DFT results

Task: estimate the MACE-MPA-0 (machine-learned potential) result for YFeCd5 in P4/mmm (remark: not the ground state).
Answer: Voigt–Reuss–Hill shear modulus 25.60 GPa, VRH Young's modulus 66.16 GPa, max. Γ phonon freq. (computed cell) 186.0 cm-1, Poisson's ratio (Hill) 0.292, longitudinal wave speed cL in a polycrystal 3.448 km/s and transverse acoustic velocity vT in polycrystalline form 1.868 km/s

Task: estimate the DFT (r2SCAN) result for Cs5AuO2Te in P4/mmm (+1.5% uniaxial strain along [001], other dimensions held).
Answer: photon energy at which the absorption coefficient reaches 10 μm⁻¹ 2.725 eV, optical reflectance for 589 nm light 12.69 %, optical constant n at 589 nm 2.107, k (589 nm) 0.021, optical constant n at 193 nm 1.433 and k (193 nm) 0.926

Q: What does DFT (r2SCAN) give for Sc2RuAlO6 in R-3?
A: The largest on-site spin moment is 0.831 μB.

Q: What does MACE-MPA-0 (machine-learned potential) give for PbFe2Cl6 in P-31m?
A: The lowest zone-center optical phonon frequency (negative if imaginary) is 47.71 cm-1.

Task: estimate the DFT (r2SCAN) result for NaSr3Pd in I4mm.
Answer: E_form -0.22 eV per atom

Q: What does DFT (r2SCAN) give for Ba2MgN6Ge6O6 in R-3?
A: The V/N is 14.7 Å^3/atom.

Task: estimate the MACE-MPA-0 (machine-learned potential) result for Ti2RuNiSb2 in I-42d.
Answer: bulk modulus K 153 GPa

Task: estimate the EAM (force field) result for Ti5MoFe6 in Immm (+2.4% uniaxial strain along [100]).
Answer: strain energy 4.294 meV/atom and stress along the uniaxial loading direction (positive for tension) 4.164 GPa

Q: What does DFT (r2SCAN) give for LiGeNO in Pmmn?
A: The E_form is -1.18 eV per atom.

Q: What does DFT (r2SCAN) give for Y5Cu4Ga in P4/mmm (at 1 GPa)?
A: The change in cell volume is -1.318 %.

Task: estimate the HSEsol result for V4WC4P in R-3m.
Answer: V/N 9.8 Å^3/atom

Q: What does hybrid DFT (HSE06) give for AuGaS2 in I-42d (same cell size and shape as AgGaS2)?
A: The calculated bandgap is 1.00 eV.